Calculations on TiNbC2 [R-3m] with DFT (r2SCAN) yield a spin polarisation of the current, negative for the minority spin of 0.00 %, a lowest plasma frequency of any direction of 5.80 eV, a highest plasma frequency of any direction of 6.03 eV, a resistivity times mean free path of 10.1 10⁻¹⁶ Ω m², a resistivity times mean free path, along the best axis of 9.5 10⁻¹⁶ Ω m² and a resistivity times mean free path, along the worst axis of 10.3 10⁻¹⁶ Ω m².
With derived from AMSET without the carriers' screening of phonons (r2SCAN's bands fitted to HSE06's, with spin-orbit coupling), and from the phonons' Boltzmann equation (r2SCAN), we obtain for orthorhombic InKSiTe4 [I222, orthorhombic] (temperature: 300) a peak figure of merit with electrons at 900 K for the lattice scaled from 300 K of 0.95.
Calculations on trigonal Bi6Ba5O18 [P321, trigonal] with DFT (r2SCAN) yield a contrast of the reflectance between polarisations at 633 nm of 0 points, a mean ε2 of the transitions between bands from 800 to 2500 nm of 0.5, a mean absorption of a small sphere in water from 700 to 1350 nm of 35.8 μm² per μm³ and a mean absorption of a small sphere in water from 400 to 700 nm of 8.5 μm² per μm³.
Calculations on rhombohedral ZrMgN2 [R-3m, rhombohedral] with DFT (r2SCAN) yield a formation energy of -1.61 eV/atom.
With DFT (r2SCAN), we obtain for the (0001) surface plane of rhombohedral Ga2ZnLi4 [R-3m, rhombohedral] a surface energy of 0.56 J/m2.
Calculations on stannite SnCdCu2S4 with hybrid DFT (HSE06) yield a complexity factor of the electrons in HSE06 of 0.9, an electron mass in HSE06, in the lightest direction of 0.15 mₑ, an electron mass in HSE06, in the heaviest direction of 0.18 mₑ, a least vertical distance from the electrons' band to the next, near its edge, in HSE06 of 1.85 eV, an assured complexity factor of the electrons in HSE06 of 0.9 and an assured density-of-states mass of the electrons in HSE06 of 0.16 mₑ.
Calculations on LaCuO2 [R-3m] (temperature: 300, grain: 50) with Boltzmann equation in PET-MAD, on a structure that the potential relaxed and DFT didn't yield a mean lattice thermal conductivity at 300 K by the Boltzmann equation in a learned potential of 14.88 W/(m K), a lattice thermal conductivity in its best direction at 300 K by the Boltzmann equation in a learned potential of 16.30 W/(m K), a lattice thermal conductivity in its worst direction at 300 K by the Boltzmann equation in a learned potential of 14.17 W/(m K), a ratio of the best direction's lattice thermal conductivity to the worst's at 300 K by the Boltzmann equation in a learned potential of 1.15, a mean lattice thermal conductivity with one isotope of each element at 300 K by the Boltzmann equation in a learned potential of 14.93 W/(m K) and a mean width of the phonons, as a share of their frequency, at 300 K by the Boltzmann equation in a learned potential of 2.58 %.
With DFT (r2SCAN), we obtain for the (110) surface plane of cubic AcOF [F-43m, cubic] an ionization energy of 4.34 eV.
Calculations on Ba4SrFeSb2O12 [Fmm2] with r2SCAN+U yield a shear modulus of 61 GPa and a Young's modulus of 149 GPa.
With DFT (r2SCAN), we obtain for tetragonal GaPdNa8 [P4/nmm, tetragonal] a net magnetic moment of 0.00 μB/atom.
With DFT (r2SCAN), we obtain for the (201) surface plane of orthorhombic TiZr2N4 [Pnma, orthorhombic] a surface energy of 1.52 J/m2.
With r2SCAN+D3, we obtain for rhombohedral Ti2N [R-3m, rhombohedral] a net magnetic moment of 0.00 μB/atom.
Calculations on rhombohedral Ni2ZnSeO6 [R-3, rhombohedral] with r2SCAN+U yield a calculated band gap of 1.53 eV.
With DFT (r2SCAN), we obtain for tetragonal Pb5Po2Te2 [P4/nmm, tetragonal] a ratio of the second-greatest to the greatest of the three principal plasma energies of 1, a share of sunlight that a flat surface absorbs of 36 %, a transmittance of daylight through a film 10 nm thick of 8 %, a plasmonic quality −ε1/ε2 at 250 nm of 0.92, a reflectance at 250 nm of 53 % and a contrast of the reflectance between polarisations at 250 nm of 9 points.
Calculations on monoclinic VLa2LiO6 [P2_1/c, monoclinic] with DFT (r2SCAN) yield a shear modulus of 68 GPa and a Young's modulus of 169 GPa.
Calculations on tetragonal OsMg2O6 [P4_2/mnm, tetragonal] (temperature: 300, grain: 50) with Boltzmann equation in PET-MAD, on a structure that the potential relaxed and DFT didn't yield a mean lattice thermal conductivity at 300 K by the Boltzmann equation in a learned potential of 10.63 W/(m K), a lattice thermal conductivity in its best direction at 300 K by the Boltzmann equation in a learned potential of 11.38 W/(m K), a lattice thermal conductivity in its worst direction at 300 K by the Boltzmann equation in a learned potential of 9.13 W/(m K), a ratio of the best direction's lattice thermal conductivity to the worst's at 300 K by the Boltzmann equation in a learned potential of 1.25, a mean lattice thermal conductivity with one isotope of each element at 300 K by the Boltzmann equation in a learned potential of 10.71 W/(m K) and a mean width of the phonons, as a share of their frequency, at 300 K by the Boltzmann equation in a learned potential of 1.86 %.